{"compound": "Tm5Pt4 intermetallic", "space_group": "Pnma, orthorhombic", "method": "DFT (r2SCAN)", "remark": "4f levels left out", "calculated bandgap energy [eV]": 0.0}